DFT results

| formula | system | theory | remark | adsorption energy (negative if bound) [eV] |
|---|---|---|---|---|
| SiPh(OMe)3 adsorbed on α-cristobalite SiO2(101) with 4.9 single silanols per nm² | coverage 0.61 per nm², intact | ωB97M-V//r2SCAN+rVV10 | the same calculation in r2SCAN+rVV10 missed its lab check | -1.13 |